| crystal | symmetry | system | method | d_NN(Gd–O) at q = +2 [angstrom] | displacement of Gd from the lattice site in charge state +2 [angstrom] | d_NN(Gd–O) at q = +1 [angstrom] | displacement of Gd from the lattice site in charge state +1 [angstrom] |
|---|---|---|---|---|---|---|---|
| ferroelectric LiNbO₃ | #161 | Gd-for-Li substitution (Gd_Li) | HSE06 | 2.19 | 0.41 | 2.19 | 0.49 |